Compound	System	Method	Remark	Result
W-substituted beta-Ga2O3 (C2/m, Ga-site fraction 1.67%, dopant concentration 6.3×10²⁰ cm⁻³)	periodic array of neutral dopants, site beside 6 O, at the undoped r2SCAN lattice, site symmetry m, no spin-orbit coupling	LAK on r2SCAN geometries	not checked against measurements; dopant states pin the Fermi level, so the carrier count is an estimate	total magnetic moment per dopant 2.92 μ_B; magnetic moment of the tungsten atom 2.26 μ_B; spin moment on the atoms adjacent to W 0.12 μ_B
P-4m2 Si3Ge with 7.5×10²⁰ N atoms/cm³ occupying 6.25% of the Ge positions	ordered alloy, periodic array of neutral dopants, at the undoped r2SCAN lattice, site symmetry m, no spin-orbit coupling	HSE06 on r2SCAN geometries	not checked against measurements; another form is close in energy, and other methods may prefer it	total magnetic moment per dopant 1 μ_B; magnetic moment of the nitrogen atom 0.05 μ_B; spin moment on the atoms adjacent to N 0.23 μ_B
P42/mnm phase of SnO2 containing 1.1×10²¹ tungsten atoms per cm³ in place of 4.17% of its tin atoms	periodic array of neutral dopants, at the undoped r2SCAN lattice, no spin-orbit coupling	TASK on r2SCAN geometries	not checked against measurements; dopant states pin the Fermi level, so the carrier count is an estimate	total magnetic moment per dopant 1.52 μ_B; magnetic moment of the tungsten atom 1.27 μ_B; spin moment on the atoms adjacent to W -0.16 μ_B
ZnO (space group P63mc) with 2.08% Mo occupancy of the Zn sites (8.8×10²⁰ Mo atoms per cm³)	periodic array of neutral dopants, at the undoped r2SCAN lattice, no spin-orbit coupling	TASK on r2SCAN geometries	not checked against measurements	total magnetic moment per dopant 2.27 μ_B; magnetic moment of the molybdenum atom 1.90 μ_B; spin moment on the atoms adjacent to Mo 0.04 μ_B
Si3Ge (P-4m2) with N on 2.08% of the Si sites (7.5×10²⁰ cm⁻³)	ordered alloy, periodic array of neutral dopants, site beside 4 Si, at the undoped r2SCAN lattice, site symmetry m, no spin-orbit coupling	HSE06 on r2SCAN geometries	not checked against measurements	total magnetic moment per dopant 1 μ_B; magnetic moment of the nitrogen atom 0.05 μ_B; spin moment on the atoms adjacent to N 0.23 μ_B
Ta-substituted beta-Ga2O3 (C2/m, Ga-site fraction 1.67%, dopant concentration 6.3×10²⁰ cm⁻³)	periodic array of neutral dopants, site beside 6 O, at the undoped r2SCAN lattice, no spin-orbit coupling	r2SCAN	not checked against measurements	total magnetic moment per dopant 0.98 μ_B; magnetic moment of the tantalum atom 0.71 μ_B; spin moment on the atoms adjacent to Ta 0.00 μ_B
rhenium-doped 2H-MoSe2 (P63/mmc) at a doping concentration of 2.0×10²¹ cm⁻³ (12.5% of Mo sites)	bulk layered crystal, periodic array of neutral dopants, at the undoped r2SCAN+rVV10 lattice, no spin-orbit coupling	LAK on r2SCAN+rVV10 geometries	not checked against measurements	total magnetic moment per dopant 0.93 μ_B; magnetic moment of the rhenium atom 0.52 μ_B; spin moment on the atoms adjacent to Re -0.01 μ_B
N-doped 4H-SiC (P6₃mc, 1.3×10²¹ cm⁻³, 2.78% of Si sites substituted)	periodic array of neutral dopants, site beside 4 C (quasi-cubic), at the undoped r2SCAN lattice, site symmetry m, no spin-orbit coupling	TASK on r2SCAN geometries	not checked against measurements; another form is close in energy, and other methods may prefer it	total magnetic moment per dopant 1 μ_B; magnetic moment of the nitrogen atom 0.27 μ_B; spin moment on the atoms adjacent to N 0.26 μ_B
GaN:Zn (P63mc, [Zn] = 1.2×10²¹ cm⁻³, 2.78% of Ga sites)	periodic array of neutral dopants, at the undoped r2SCAN lattice, no spin-orbit coupling	HSE06 on r2SCAN geometries	not checked against measurements; its carriers are neither clearly free nor bound	total magnetic moment per dopant 1 μ_B; magnetic moment of the zinc atom 0.04 μ_B; spin moment on the atoms adjacent to Zn 0.41 μ_B
B-doped 4H-SiC (P6₃mc, 3.0×10²¹ cm⁻³, 6.25% of C sites substituted)	periodic array of neutral dopants, site beside 4 Si (quasi-cubic), at the undoped r2SCAN lattice, site symmetry 3m, no spin-orbit coupling	r2SCAN	not checked against measurements; another form is close in energy, and other methods may prefer it; its carriers are neither clearly free nor bound	total magnetic moment per dopant 0.48 μ_B; magnetic moment of the boron atom 0.11 μ_B; spin moment on the atoms adjacent to B 0.07 μ_B
β-Ga2O3 (C2/m) with Nb on 8.33% of the Ga sites (3.2×10²¹ cm⁻³)	periodic array of neutral dopants, site beside 6 O, at the undoped r2SCAN lattice, site symmetry m, no spin-orbit coupling	HSE06 on r2SCAN geometries	not checked against measurements	total magnetic moment per dopant 1.98 μ_B; magnetic moment of the niobium atom 1.51 μ_B; spin moment on the atoms adjacent to Nb 0.03 μ_B